Computed values

orthorhombic silver sesquioxide (Ag<sub>2</sub>O<sub>3</sub>) (Fdd2) by HSE06 hybrid DFT → computed least direct gap 1.96 eV
monoclinic mercuric molybdate (HgMoO<sub>4</sub>) (C2/c) by HSE06 hybrid DFT → computed least direct gap 3.83 eV